Q: What does PBE give for Nb₂O₅ (P2/m)?
A: The E − E(I4/mmm) is -81.54 meV per atom.

Task: estimate the PBE+rVV10L result for fluorite-type SiO₂ (remark: doubtful: it includes the strain energy of another functional's geometry).
Answer: E − E(I4/mmm) 1160 meV per atom